First-principles data

Crystal  Symmetry  Method  Static index of refraction (electronic only)  Optical dielectric constant  Refractive index at a wavelength of 589 nm  Static electronic birefringence  Birefringence value (Δn) at λ = 589 nm  Threshold energy for direct absorption of 1 per micrometer [eV]
K2AgP  Cmcm  r2SCAN+rVV10 shifted to the HSE06 gap  2.52  6.34  3.08  0.446  0.968  2.20